First-principles data

Crystal, Space group, Theory, Mean free path of conduction electrons at 300 K with the r2SCAN meta-GGA [nm]
Ca2NiRhH5, "P4/mmm, no. 123", "phonons alone in r2SCAN, at 300 K", 33.9
Zr2TlN MAX phase, -, "phonons alone in r2SCAN, at 300 K", 5.2